Calculated properties

SbPO4 (P21/m) / r2SCAN+rVV10 / formation energy from the elements: -2.07 eV atom⁻¹
iron oxyfluoride (P4_2/m, tetragonal) / r2SCAN+U / r²SCAN+U fraction of the positive part of CTE(300 K) compensated by modes with γi < 0: 3 % / average linear thermal expansivity at room temperature from a full QHA calculation with r2SCAN+U: 8.3 ppm/°C / r2SCAN+U maximum principal thermal expansivity at room temperature: 8.8 ppm/°C / r2SCAN+U minimum linear CTE over all directions at room temperature: 7.6 ppm/°C / coefficient of linear thermal expansion α along the lowest-expansion axis (300 K, r²SCAN+U): 7.6 ppm/°C
MnB4 (P21/c) / revTPSS / formation energy from the elements: -0.32 eV atom⁻¹
Ga2BiP (I-42d) / r2SCANh / calculated Eg (direct): 0.63 eV / mass density: 6.28 g/cc / signed distance to the hull of all other phases (positive above): 61 meV atom⁻¹
Li4CoTeO6 (C2), (001) surface / r2SCAN (remark: may be polar) / E_surf: 2.01 J m⁻²
KInSe2 (Fdd2, orthorhombic) / r2SCAN+rVV10 / magnetic moment per atom: 0.00 μ_B/atom
LaFe9Si4 (I4/mcm, tetragonal) / r2SCAN / mean atomic volume: 13.5 Å3/atom
CsNaTiO3 (Cmcm, orthorhombic) / HSE06 (remark: without LO-TO splitting) / highest optical phonon frequency at Γ: 824 cm-1
tetragonal dimanganese boride (I4/mcm, tetragonal) / r2SCAN / formation energy from the elements: -0.27 eV atom⁻¹ [expt.: formation enthalpy -91.6 kJ/mol (tetragonal, 298 K)]
BaSrMgWO6 (F-43m) / r2SCAN / formation energy from the elements: -3.00 eV atom⁻¹
Sc3Sb2Se (Immm, orthorhombic), (103) surface / r2SCAN+rVV10 / E_surf: 0.69 J m⁻²
Sr3CaIr2O9 (P-3m1, trigonal), (11-21) surface / r2SCAN (remark: perhaps lowered by a distortion) / E_surf: 1.09 J m⁻²
FeAlO3 (R-3), temperature: 300 / HSE06 / 4-phonon scattering normalised by total scattering for heat-transporting modes at room temperature (phonon Boltzmann equation, HSE06 hybrid DFT): 3.7 % / phonon mean free path at which the normalized cumulative κL reaches 0.5 (BTE with HSE06, T = 300 K): 53.8 nm
IrPtB (Fdd2), (101) surface / r2SCAN / E_surf: 1.72 J m⁻²
K2ZnSe2 (Ibam, orthorhombic) / r2SCAN+rVV10 / highest principal lattice thermal conductivity (LTC) at room temperature from an r2SCAN phonon BTE calculation: 1.94 W m-1 K-1
LiRhSnO4 (Imma) / HSE06 / mean atomic volume: 11.6 Å3/atom